Simulation summary

Formula	Method	Site-resolved spin magnetic moment of V [μ_B]
D022 Al$_3$V	vdW-DF2	0.00